Simulation summary

Task: estimate the r2SCAN meta-GGA result for Ge on Si's site next to O on C's site in 4H-SiC in P63mc (4H polytype, charge +2, on the C site with 4 Si at 1.88 to 1.90 Å and the Si site with 4 C at 1.89 to 1.90 Å).
Answer: Bader charge of C (mean over 3 atoms 2.4 Å from the defect's centre) -2.40 e, Bader charge of Si (mean over 3 atoms 2.5 Å from the defect's centre) 2.81 e, Bader charge of C (mean over 4 atoms 3.2 Å from the defect's centre) -2.76 e, Bader charge of C (mean over 3 atoms 3.9 Å from the defect's centre) -2.77 e and Bader charge of Si (mean over 3 atoms 3.9 Å from the defect's centre) 2.78 e

Task: estimate the r²SCAN on r²SCAN+rVV10 geometries result for a C atom (bonded to 3 H and Zn) of intact adsorbed ZnMe2 on hydroxylated (-111) surface of monoclinic HfO2 with 2.3 terminal and 2.3 bridging OH groups per nm² (surface coverage 0.76 nm⁻²).
Answer: Bader charge of C (ground state) -0.43 e, Bader charge of C (with the core hole, counting its charge) -1.22 e and adsorbate's gain of Bader electrons with the core hole (which overstates the charge transfer) 0.16

Task: estimate the r²SCAN on r²SCAN+rVV10 geometries result for a C atom (in C3H7O2V; bonded to 3 H and C; one of 2 alike) of the adsorbed product of the step O-VO(OiPr)2* + H → O-VO(OiPr)* + iPrOH (earlier: VO(OiPr)3 binds at O-H and loses OiPr as iPrOH) on silanol-terminated SiO2 (α-cristobalite, (101) face) with 4.9 single ≡Si–OH sites per nm² (surface coverage 0.61 nm⁻²) (remark: the product may have lower forms).
Answer: Bader charge of C (ground state) 0.00 e, Bader charge of C (with the core hole, counting its charge) -1.08 e and adsorbate's gain of Bader electrons with the core hole (which overstates the charge transfer) 0.11